DFT results

Compound  Space group  Case  Method  Remark  Result
TaNbRu2  P4/mmm  -  rSCAN  -  electronic DOS in a window of about ±0.2 eV centered on the Fermi energy 0.811 states/eV per atom; average vF 4.222 10⁵ m/s
Ti6Al2C  Fm-3m  -  PBEsol  -  electronic DOS in a window of about ±0.2 eV centered on the Fermi energy 1.256 states/eV per atom; spin polarization ratio near the Fermi energy -29.74 %; isotropic shear modulus μ (Hill approximation) 38.24 GPa; VRH Young's modulus 104.8 GPa; elastic constant C11 153.3 GPa; elastic constant C12 125.8 GPa
Al3 Nb1 Rh2  P4/mmm, No. 123  +2% biaxial strain in the (001) plane  HSE06  -  electronic DOS in a window of about ±0.2 eV centered on the Fermi energy 0.339 states/eV per atom; strain energy per atom 11.23 meV per atom; average in-plane stress (tensile positive) 6.110 GPa
Ag2 Au1  Cmcm, No. 63  -  PBEsol  -  electronic DOS in a window of about ±0.2 eV centered on the Fermi energy 0.287 states/eV per atom; directionally averaged bare plasma frequency 7.975 eV; mean ρ0 × λ over crystal directions 9.403 10⁻¹⁶ Ω m²
C1 Mg1 Ni2 Rh1  P4/mmm, No. 123  -  LDA  -  electronic DOS in a window of about ±0.2 eV centered on the Fermi energy 0.683 states/eV per atom
C3 Si2 Sn3  Fmm2, No. 42  -  r²SCAN+rVV10  -  electronic DOS in a window of about ±0.2 eV centered on the Fermi energy 0.510 states/eV per atom
Ca3 Cu2 Mg1  P4/mmm, No. 123  +1% biaxial strain in the (100) plane, other dimensions held  PBEsol  -  electronic DOS in a window of about ±0.2 eV centered on the Fermi energy 0.829 states/eV per atom; strain energy per atom 1.239 meV per atom; average in-plane stress (tensile positive) 0.749 GPa
Ru1 V7  Im-3m, No. 229  -  LDA  -  electronic DOS in a window of about ±0.2 eV centered on the Fermi energy 1.312 states/eV per atom
Ag3 Cu2 V1  P4/mmm, No. 123  -  PBEsol  not the ground state; doubtful  electronic DOS in a window of about ±0.2 eV centered on the Fermi energy 0.647 states/eV per atom; isotropic shear modulus μ (Hill approximation) 51.30 GPa; VRH Young's modulus 138.0 GPa; elastic constant C11 251.0 GPa; elastic constant C12 83.59 GPa; elastic constant C13 121.3 GPa
Nb2Ni  I4/mcm  +0.8% biaxial strain in the (100) plane  LAK  -  electronic DOS in a window of about ±0.2 eV centered on the Fermi energy 1.046 states/eV per atom
hexagonal close-packed aluminium  -  +1.2% shear strain between [1-100] and [0001]  PBEsol  -  electronic DOS in a window of about ±0.2 eV centered on the Fermi energy 0.411 states/eV per atom; average vF 14.95 10⁵ m/s; strain energy per atom 0.422 meV per atom; shear stress 0.476 GPa
AuRhCu2  P4/mmm  -  HISS  doubtful: it relaxed to a cell whose proportions differ from the given one's by over 8%  electronic DOS in a window of about ±0.2 eV centered on the Fermi energy 0.439 states/eV per atom; average vF 5.901 10⁵ m/s; isotropic shear modulus μ (Hill approximation) 47.79 GPa; VRH Young's modulus 131.0 GPa; elastic constant C11 269.1 GPa; elastic constant C12 77.74 GPa